Computed values

We ran HSE06 ΔSCF on r²SCAN+rVV10 geometries on a surface Si atom (bonded to 3 O, and to O of the adsorbate; 1.9 Å below the adsorbate-free surface's top heavy atom) beside reacted butanal (turned into C4H9O2 (with OH from the slab, on Si)) on OH-terminated α-cristobalite SiO$_2$(101) bearing 4.9 single Si–OH groups per square nanometer (coverage 0.61 per nm²) (remark: its lab check passed, but had no case like this; other products may be lower) and found that its Si 2p3/2 XPS peak position on a binding-energy scale zeroed at the adsorbate-free surface's vacuum level and calibrated with one measured line is 108.48 eV and its Si 2p3/2 binding energy shift relative to the substrate peak is -0.21 eV.